Computed values

We ran HSE06+BSE on YSeI (#59) (-3% biaxial strain parallel to (001)) and found that its binding energy of the lowest direct exciton is 0.419 eV.
When LaCu4In (#216) (+2% biaxial strain parallel to (001)) is calculated with vdW-DF3-opt1, the energy relative to the unstrained cell is 3.661 meV/atom and the mean in-plane stress, positive in tension is 2.250 GPa.
When Hf2RhCu3 (#99) (at 16 gigapascals) is calculated with HSE06, the density of states within about 0.2 eV of the Fermi level is 0.373 states/eV per atom.
We ran HISS+SOC on ordered Ba0.5Ca0.5Mo2O4 (#38) (+1.2% uniaxial deformation along [001]) and found that its calculated band gap is 0.00 eV.
We ran r2SCAN on beta-HfMo2O8 (#15) ((001) plane strained biaxially by +2%, remaining dimensions unchanged) and found that its lowest optical phonon at the zone centre (negative if imaginary) is 69.01 cm⁻¹, its mean electronic relative permittivity is 4.386 and its long-wavelength refractive index (mean over directions) is 2.094.
When Al3PN2 (P3m1) is calculated with PBEsol, the lowest optical phonon at the zone centre (negative if imaginary) is 114.1 cm⁻¹.
We ran PBEsol on SrNi2Si2 (#139) (-2.4% biaxial strain parallel to (001)) and found that its lowest optical phonon at the zone centre (negative if imaginary) is 143.0 cm⁻¹.
We ran optB88-vdW on PtPdNi2Si2 (#99) (remark: doubtful: it includes the strain energy of another functional's geometry) and found that its energy of formation is -0.58 eV/atom.